Computed values

NH3* + Cl* → NH2* + HCl* on Mo(110) (8.9 Cl/nm² precoverage), 1.12 nm² cell by rev-vdW-DF2 (remark: this method missed its lab check on clean surfaces' barriers; the barrier may be too high, as the path starts above the reactants' lowest state; the layer rearranges into a higher form than its reference, and a lower one may exist) → reverse activation barrier from the separately adsorbed products 0.48 eV